## diffusion of the As interstitial or interstitialcy along the Σ5 (210)[001] symmetric tilt grain boundary in diamond-cubic Si, charge state q = 0
r2SCAN results
remark: not checked against measurements
segregation energy relative to the same defect in bulk Si (negative = favorable): -1.77 eV